Computed values

Crystal	Case	Theory	Remark	Result
H-terminated Ge(100)-(2×1) (one H per dimer atom)	etch step (*Ge)2(*GeH)GeCl + HCl(g) → (*Ge)2GeCl2 + *GeH2 (HCl breaking the Ge-Ge dimer bond), supercell cross-section 1.28 nm²	HSE06-D3(BJ)//r2SCAN+rVV10	not checked against measurements	energy of adsorption before reaction (negative = favourable) -0.29 eV; relative energy of the product (separated reactants = 0) -0.09 eV; reaction energy at the most favourable site found (product relative to separated reactants) -0.48 eV
baddeleyite (ZrO2)	substitutional Au impurity at the Zr site, total spin moment of 1 μB in the +2 charge state and 0 μB in the +1 charge state, with a metastable structure in the +1 charge state	HSE06 hybrid DFT	-	configuration-coordinate difference ΔQ between the q = +2 and q = +1 equilibrium geometries 2.40 amu^½ Å; largest single-atom relaxation between charge states +2 and +1 0.13 Å